[r2SCAN] amorphous oxide with a metal composition of In:Ga:Zn = 2:1:3, O atom (bonded to 1 In, 1 Ga and 2 Zn; 3.03 Å from the defect) at an O vacancy holding two H (charge +2; as one H on metal and a hydroxyl; the missing O was bonded to 2 In and 2 Zn; nearest metals In at 2.1 Å, In at 2.2 Å, Zn at 2.6 Å, Zn at 3.1 Å and Zn at 3.2 Å) (remark: such values missed their lab check; a learned potential made the glass): quadrupole coupling C_Q of ¹⁷O = 2.11 MHz, field-gradient asymmetry η = 0.77
[HSE06 on r2SCAN geometries] amorphous oxide with a metal composition of In:Ga:Zn = 5:1:3, O atom (bonded to 1 In and 3 Zn; to 1 In and 2 Zn without the defect; 2.21 Å from the defect) at an O vacancy (charge +2; the missing O was bonded to 2 In and 2 Zn; nearest metals In at 2.1 Å, Zn at 2.4 Å, In at 2.5 Å, Zn at 2.7 Å and Zn at 2.9 Å) (remark: such values missed their lab check; a learned potential made the glass; includes a lasting rearrangement of the glass): quadrupole coupling C_Q of ¹⁷O = -1.57 MHz
[LAK on r2SCAN geometries] amorphous In-Ga-Zn oxide (In:Ga:Zn = 3:1:1), O atom (bonded to 2 In and 1 Ga at 1.90 to 2.11 Å), defect-free, quenched sample 8 (remark: such values missed their lab check; a learned potential made the glass): quadrupole coupling C_Q of ¹⁷O = 4.55 MHz
[HSE06 on r2SCAN geometries] amorphous oxide with a metal composition of In:Ga:Zn = 4:1:1, O atom (bonded to 2 In and 1 Ga; 3.08 Å from the defect) at an O vacancy holding one H (charge +1; as H on metal; the missing O was bonded to 3 In; nearest metals In at 2.1 Å, In at 2.3 Å, In at 2.5 Å, In at 3.1 Å and In at 3.2 Å) (remark: such values missed their lab check; a learned potential made the glass): quadrupole coupling C_Q of ¹⁷O = 6.33 MHz
[HSE06 on r2SCAN geometries] amorphous Ga-Zn oxide (Ga:Zn = 2:1), O atom (bonded to 1 Ga and 2 Zn; 3.64 Å from the defect) at interstitial H (charge -1; as a hydroxyl; nearest metals Ga at 2.4 Å, Ga at 2.4 Å, Ga at 2.7 Å, Zn at 2.8 Å and Ga at 3.1 Å) (remark: such values missed their lab check; a learned potential made the glass; metals trap two of the electrons; includes a lasting rearrangement of the glass; the sign means little, as η is near 1): quadrupole coupling C_Q of ¹⁷O = -4.63 MHz
[r2SCAN with semicore states] amorphous In₂O₃, O atom (bonded to 4 In at 2.07 to 2.21 Å), defect-free, quenched sample 6 (remark: such values missed their lab check; a learned potential made the glass): quadrupole coupling C_Q of ¹⁷O = 1.05 MHz
[r2SCAN] non-crystalline In-Ga oxide of metal composition In:Ga = 1:2, O atom (bonded to 1 In and 2 Ga; to 2 In and 2 Ga without the defect; 2.51 Å from the defect) at an O vacancy (charge +2; the missing O was bonded to 1 In and 2 Ga; nearest metals Ga at 2.4 Å, In at 2.5 Å, Ga at 2.5 Å, In at 3.1 Å and Ga at 3.6 Å) (remark: such values missed their lab check; a learned potential made the glass; includes a lasting rearrangement of the glass): quadrupole coupling C_Q of ¹⁷O = 5.36 MHz, field-gradient asymmetry η = 0.27
[LAK on r2SCAN geometries] amorphous oxide with a metal composition of In:Ga:Zn = 1:4:1, O atom (bonded to 3 Ga at 1.84 to 1.96 Å), defect-free, quenched sample 5 (remark: such values missed their lab check; a learned potential made the glass): quadrupole coupling C_Q of ¹⁷O = 4.48 MHz
[LAK on r2SCAN geometries] amorphous Ga-Zn oxide (Ga:Zn = 1:1), O atom (bonded to 3 Ga and 1 Zn at 1.85 to 2.18 Å), defect-free, quenched sample 5 (remark: such values missed their lab check; a learned potential made the glass): quadrupole coupling C_Q of ¹⁷O = 2.98 MHz
[r2SCAN] non-crystalline In-Ga oxide of metal composition In:Ga = 3:1, O atom (bonded to 4 In; 2.83 Å from the defect) at an O vacancy (charge 0; the missing O was bonded to 2 In and 2 Ga; nearest metals Ga at 1.5 Å, Ga at 1.7 Å, In at 2.5 Å, In at 2.7 Å and In at 3.6 Å) (remark: such values missed their lab check; a learned potential made the glass): quadrupole coupling C_Q of ¹⁷O = 1.56 MHz, field-gradient asymmetry η = 0.21
[r2SCAN with semicore states] non-crystalline In-Ga oxide of metal composition In:Ga = 2:1, O atom (bonded to 4 In at 2.13 to 2.24 Å), defect-free, quenched sample 7 (remark: such values missed their lab check; a learned potential made the glass): quadrupole coupling C_Q of ¹⁷O = -1.07 MHz
[r2SCAN] non-crystalline In-Zn oxide of metal composition In:Zn = 1:1, O atom (bonded to 2 In and 2 Zn; to 1 In and 3 Zn without the defect; 1.90 Å from the defect) at an O vacancy with one H 3.6 Å away (charge -1; as H on metal; the missing O was bonded to 1 In and 3 Zn; the metals nearest to the vacant site are In at 2.0 Å, Zn at 2.1 Å, In at 2.4 Å, In at 2.6 Å and Zn at 3.1 Å) (remark: such values missed their lab check; a learned potential made the glass; it may ionize in a larger cell; metals trap two of the electrons, and in HSE06 such forms are almost never as stable as charge +1): quadrupole coupling C_Q of ¹⁷O = 2.61 MHz, field-gradient asymmetry η = 0.80
[LAK on r2SCAN geometries] amorphous oxide with a metal composition of In:Ga:Zn = 3:2:1, O atom (bonded to 2 In and 2 Ga at 1.85 to 2.63 Å), defect-free, quenched sample 3 (remark: such values missed their lab check; a learned potential made the glass): quadrupole coupling C_Q of ¹⁷O = 3.65 MHz
[LAK on r2SCAN geometries] amorphous In-Ga-Zn oxide (In:Ga:Zn = 10:1:1), O atom (bonded to 3 In and 1 Zn; to 4 In without the defect; 3.85 Å from the defect) at interstitial H (charge +1; as a hydroxyl; nearest metals Zn at 2.5 Å, In at 2.8 Å, In at 2.9 Å, In at 3.0 Å and In at 3.0 Å) (remark: such values missed their lab check; a learned potential made the glass; the structure isn't a minimum in HSE06; includes a lasting rearrangement of the glass): quadrupole coupling C_Q of ¹⁷O = -2.00 MHz
[r2SCAN with semicore states] non-crystalline In-Zn oxide of metal composition In:Zn = 1:3, O atom (bonded to 1 In and 3 Zn at 1.95 to 2.13 Å), defect-free, quenched sample 6 (remark: such values missed their lab check; a learned potential made the glass): quadrupole coupling C_Q of ¹⁷O = -1.81 MHz
[r2SCAN] non-crystalline In-Zn oxide of metal composition In:Zn = 2:1, O atom (bonded to 3 In and 1 Zn; to 2 In and 1 Zn without the defect; 3.04 Å from the defect) at an O vacancy (charge +2; the missing O was bonded to 3 In; nearest metals In at 2.1 Å, In at 2.5 Å, In at 2.8 Å, Zn at 3.0 Å and Zn at 3.3 Å) (remark: such values missed their lab check; a learned potential made the glass; includes a lasting rearrangement of the glass; the sign means little, as η is near 1): quadrupole coupling C_Q of ¹⁷O = 1.94 MHz, field-gradient asymmetry η = 0.92